Computed values

1. aqueous half-reaction [AsO2(OH)2]⁻ + 2 H⁺ + 2 e⁻ ⇌ [AsO(OH)2]⁻ + H2O: PBE0-D3(BJ)/SMD//B3LYP-D4 with no outer waters (remark: the same calculation in ωB97M-V/SMD missed its lab check; the method's mean absolute error on like measurements is 0.38 V) standard redox potential (vs. SHE) 0.33 V
2. BaTiO3 in P4mm, tetragonal perovskite structure, in shear on (001) along [010], other stresses relaxed: HSE06 on r2SCAN geometries (remark: in r2SCAN the structure is unstable, or nearly so, even before it's strained; on a coarse k-mesh that may miss the band edges) band gap at the r2SCAN maximum stress 3.79 eV
3. O vacancy at the 180° domain boundary on the (010) plane in polar Pca2₁ HfO₂, with the tetragonal pattern reversed and the polar layers in register, which is locally Pbca, at +1% biaxial strain across the polar axis, charge 0, defect at (0.25, 0.75, 0.25) of the non-polar parent's cell, 3-fold O site, one defect per 53 Å² of wall, wall moving with oxygen crossing the cation plane: LDA on r2SCAN+rVV10 geometries (remark: not checked against measurements) activation energy of the single wall step that crosses the defect, taken in the easier direction 0.756 eV, migration barrier for the domain-wall step through the defect, harder direction 0.808 eV, overall barrier to wall passage through the defect, lower-barrier direction 0.886 eV, ΔE_barrier for the DW to pass the defect, overall, harder direction 0.901 eV, domain-wall propagation barrier in the absence of the defect, at equal wall area 0.855 eV
4. gas-phase dissociation Zr(CH2tBu)Cl3 → Zr(CH2tBu)Cl2 + Cl: PBE0-D3(BJ)//ωB97X-D3(BJ) (remark: not checked against measurements) bond dissociation energy at 0 K 5.08 eV
5. [Ti(C₃H₆NO₃)(OH)₃(H₂O)] dissolved in water, distorted octahedral, singlet, ligand bound by 1 amine N and 1 carboxyl O, protonated at alcohol O; ligand, in any protonation state: L-serinate: ωB97M-V/SMD//B3LYP-D4 with no outer waters ε_HOMO -10.267 eV, LUMO energy (may be a diffuse state) 0.600 eV, solvation free energy (continuum model) -183.6 kJ mol⁻¹, molecular dipole moment 15.57 D
6. gaseous AlMePh, name: methyl(phenyl)aluminium: ωB97M-V//ωB97X-D3(BJ) RMS orbital radius of the additional electron in the relaxed negative ion 2.1 angstrom
7. CH₃NH* dissociation to CH₃N* + H* at the (110) surface of molybdenum: rev-vdW-DF2 (remark: this method missed its lab check) activation energy from the adsorbed reactant 0.37 eV
8. Mg-doped wurtzite Al₀.₆₇Sc₀.₃₃N with 12.5% cation substitution and compensating N vacancies on 4.17% of N sites, zero pressure, one Al₂₆Sc₁₆Mg₆N₄₆ SQS: r2SCAN+rVV10 cell volume normalised by the number of cation sites 23.53 Å3, lattice constant ratio (c/a) 1.468, internal parameter u averaged over the cell 0.4133
9. α-silicon nitride, Mnᵢ: r2SCAN with HSE06 band edges (remark: a lower state may be missing; less sure for a partly filled d or f shell; the host's gap may be too narrow) double donor level (2+/1+) above Ev 3.37 eV, double donor level (2+/1+) below Ec 2.77 eV, donor level (1+/0) above Ev 4.48 eV, donor ionization energy (1+/0) 1.65 eV
10. La₃Sn₇ intermetallic in Cmmm, orthorhombic, structure optimized with r2SCAN, axes chosen so that b > c > a: PBEsol + Boltzmann transport with a constant mean free path (remark: the same calculation in r2SCAN missed its lab check) apparent carrier concentration from the magnitude of the mean Hall coefficient at 295 K 3.31 ×10²² cm⁻³, Hall mobility per nm of mean free path at 295 K 0.788 cm² V⁻¹ s⁻¹
11. Cu (copper) in Fm3̄m, cubic, W solute atom at the (111) surface, vicinal (332) face without reconstruction, 11.7 Å terraces separated by close-packed B ledges (triangular microfacets), one W solute per 7.6 Å of ledge, replacing an outermost-layer Cu atom at the foot of the ledge: PBEsol magnetic moment on the W atom 0.0 μB
12. gas-phase reaction GeMe3(OSiH3) → GeMe3 + OSiH3: ωB97M-V//PBE0-D3(BJ) (remark: not checked against measurements) bond dissociation energy at 298 K (as an enthalpy) 464.3 kJ mol⁻¹, Gibbs free energy of reaction at 298 K and 1 bar 417 kJ mol⁻¹, Gibbs free energy of reaction at 500 K and 1 bar 382 kJ mol⁻¹, Gibbs free energy of reaction at 700 K and 1 bar 348 kJ mol⁻¹
13. tetragonal P42/nmc Hf₀.₅Zr₀.₅O₂ with Al and Ta substituting 6.25% and 6.25% of the cations, respectively, +2% biaxial strain relative to the polar phase's (001) plane, lowest-energy orientation for this phase, one Hf₁₄Zr₁₄Al₂Ta₂O₆₄ SQS cell: r2SCAN+rVV10 (remark: not checked against measurements; the tetragonal cell is distorted, and is tetragonal only on average) direction-averaged optical permittivity 4.75
14. Mo(CH₃NCH₂)* on Si-terminated t-MoSi₂(112): optB88-vdW//rev-vdW-DF2 (remark: the same calculation in rev-vdW-DF2 missed its lab check) formation energy ΔEf with respect to solid molybdenum and gaseous CH₄, NH₃ and H₂ 1.33 eV
15. AbC AbC stacking configuration of the parallel PtSe₂-on-ZrS₂ bilayer, anion positions in capital letters, lowest plane first, strained to remove the lattice mismatch: LDA (remark: not checked against measurements) interlayer distance between facing atomic planes 2.704 angstrom, change in electrostatic potential from the bottom vacuum to the top vacuum 29.2 mV, in-plane rigid-layer mode frequency 23.6 cm^-1, LB mode frequency (rigid-layer approximation) 38.2 cm^-1
16. rock-salt TiC in Fm-3m: rev-vdW-DF2 (remark: not checked against measurements) enthalpy of formation at 298 K (harmonic approximation) -0.958 eV per atom
17. Au (gold) in Fm3̄m, cubic, Ge_Au-Va_Au pair, ground-state configuration along the migration path: RPBE (remark: a rival form or path lies close; the same calculation in PBEsol missed its lab check) relaxation volume -6.5 Å3
18. an isolated pair of neutral Cl and V atoms, lowest electronic state found: scalar-relativistic r2SCAN gap from the lowest to the next electron configuration found with the atoms 2 Å apart 0.04 eV
19. gaseous CoMe, name: methylcobalt: B2GP-PLYP-D3(BJ)//ωB97X-D3(BJ) (remark: not checked against measurements; spin-contaminated; an electronic state is unsure; a ground state's spin is unsure) adiabatic electron affinity (EA_a) 0.73 eV
20. amorphous In2O3, In atom (bonded to 4 O; to 5 O without the defect; 3.29 Å from the defect) at interstitial H (charge +1; as a hydroxyl; nearest metals In at 2.7 Å, In at 2.8 Å, In at 3.1 Å, In at 3.2 Å and In at 3.2 Å): r2SCAN (remark: such values missed their lab check, which had only other elements; a learned potential made the glass; includes a lasting rearrangement of the glass) quadrupole coupling constant C_Q of ¹¹⁵In -230 MHz, electric-field-gradient (EFG) asymmetry η 0.57
21. reaction RuH2(PF3)4(g) + 18 Al(CH3CH(CH2)CH3)3(g) → RuAl6(s) + 12 Al(CH3CH(CH2)CH3)2F(g) + 8 CH3CH(CH3)CH3(g) + 22 CH3C(CH2)CH3(g) + 2 H2(g) + 4 PH3(g): rev-vdW-DF2 (remark: this method missed its lab check, putting depositions too far uphill) reaction energy from total electronic energies -1.80 eV, ΔG at 200 °C with each gas at 1 bar -26.64 eV, ΔG at 300 °C with each gas at 1 bar -31.31 eV, ΔG at 400 °C with each gas at 1 bar -35.93 eV
22. gas-phase reaction [Ga(NHtBu)3]2 → 2 Ga(NHtBu)3: a collision-limit estimate on r2SCAN-D4//PBE0-D3(BJ) (remark: not checked against measurements) log10 of an upper bound on the high-pressure rate constant in s⁻¹ at 200 °C 4.3, log10 of an upper bound on the high-pressure rate constant in s⁻¹ at 300 °C 7.4, log10 of an upper bound on the high-pressure rate constant in s⁻¹ at 400 °C 9.6
23. Rh (rhodium) in Fm3̄m, cubic, Rh-site S at the (111) ISF: r2SCAN sulfur Bader net charge at the nearest site to the fault plane -0.32 e, d_min(S–X) at the site nearest the fault plane, X = any neighboring atom 2.319 angstrom, Q_Bader(S), far from the fault -0.33 e, distance between S and its closest neighboring atom, far from the fault 2.335 angstrom, relaxation volume far from the fault 2.1 Å3
24. methylated silica glass (SiCOH) with three Si atoms for every two methyl groups (simulation cell Si₂₇C₁₈O₄₅H₅₄), reaction Si-CH3 + CH3OH → Si-OCH3 + CH4 of one molecule with one Si-CH3 bond, lowest located in a site search for this bond type: PBE0-D3(BJ) on r2SCAN+rVV10 geometries (remark: the same calculation in r2SCAN+rVV10 missed its lab check on reaction energies; the glass is a bond-switching model) reaction energy (relative to the gas-phase molecule and pristine glass, by-product in the gas phase, negative if exothermic) -1.31 eV
25. Si₄O₅N₂ film on the Si(001) substrate, Si atom (bonded to 4 Si at 2.34 to 2.37 Å; 2.6 Å from the defect's centre; 7.5 Å into the Si from the interface) at interstitial H (charge -1; 7.9 Å into the Si from the interface) in a stack: PBEsol ΔSCF on HSE06 geometries (remark: atoms' shifts narrowly missed their lab check; one small model of the interface; the frozen core made Si's shifts 12% too large in test molecules) Si 2p CLS vs. the same atom with the defect absent -0.53 eV, initial-state contribution to the Si 2p core-level shift relative to the same atom without the defect -0.49 eV, core-hole screening contribution to the Si 2p shift with respect to the same atom in the absence of the defect -0.04 eV
26. the gas-phase dissociative ionization e⁻ + Al(iPr)Cl2 → AlCl2 + iPr⁺ + 2 e⁻: PBE0-D3(BJ)//ωB97X-D3(BJ) (remark: not checked against measurements) reaction threshold energy from thermochemistry at 0 K 10.31 eV
27. a-SiO₂ (4.1 OH/nm²), bis(ethylcyclopentadienyl)ruthenium adsorbed on a full inhibitor layer of tris(dimethylamino)(methyl)silane (bound by SiMe(NMe2)3 + H* → SiC5H15N2* + C2H7N; 1.4 per nm²), less one molecule per cell,, supercell area 1.45 nm², p_gas = 10 Pa: transition-state theory on optB88-vdW//r2SCAN+rVV10 (remark: not checked against measurements; one patch of a glass that a learned potential made; the slab has a lower form; with estimated vibrations) log10(equilibrium coverage) of the molecularly adsorbed species at 250 °C, as a fraction of sites and with reactions neglected -1.2
28. polar orthorhombic (Pca21) ZrO₂ with In on 12.5% of the cation sites and compensating vacancies on 3.12% of the O sites, zero pressure, one Zr₂₈In₄O₆₂ SQS: r2SCAN+rVV10 (remark: not checked against measurements) Hill-averaged bulk modulus 196 GPa, Hill-averaged shear modulus 90 GPa
29. an O vacancy holding one H in amorphous In-Ga-Zn oxide (In:Ga:Zn = 5:1:6), mean over sites: DD-PBE0 + transition-state theory with r2SCAN prefactors (remark: a learned potential made the glass; not checked against measurements; in r2SCAN it would probably ionise first at some sites) lg(k/s⁻¹) at 100 °C of the lowest-barrier reaction turning metal-bound H into hydroxyl, q = +1 -1.2, lg(k/s⁻¹) at 250 °C of the lowest-barrier reaction turning metal-bound H into hydroxyl, q = +1 2.8, lg(k/s⁻¹) at 400 °C of the lowest-barrier reaction turning metal-bound H into hydroxyl, q = +1 5.1
30. a-In-Ga-O (cation ratio In:Ga = 2:1), O atom (bonded to 3 In and 1 Ga; 3.05 Å from the defect) at an O vacancy holding one H (charge +1; as H on metal; the missing O was bonded to 3 In and 1 Ga; nearest metals In at 2.1 Å, Ga at 2.1 Å, In at 2.4 Å, In at 2.6 Å and In at 3.3 Å): r2SCAN (remark: such values missed their lab check; a learned potential made the glass) C_Q(¹⁷O) 2.07 MHz, electric-field-gradient (EFG) asymmetry η 0.32
31. a-In–Ga–Zn–O with cation ratio In:Ga:Zn = 1:1:4, O atom (bonded to 2 Ga and 1 Zn at 1.84 to 1.96 Å), pristine, quenched model 1: r2SCAN (remark: such values missed their lab check; a learned potential made the glass) C_Q(¹⁷O) 5.47 MHz, electric-field-gradient (EFG) asymmetry η 0.38
32. BF₃* dissociation to BF₂* + F* at the (111) surface of iridium: RPBE//rev-vdW-DF2 energy of the activated complex relative to the reactant in the gas phase 1.25 eV